DFT results

Crystal & Symmetry & Theory & Volume [Å³ per atom] \\
\hline
AgThNTe & P4/nmm & r2SCAN & 22.2 \\
Li3Te2 & C2/m & r2SCAN & 25.3 \\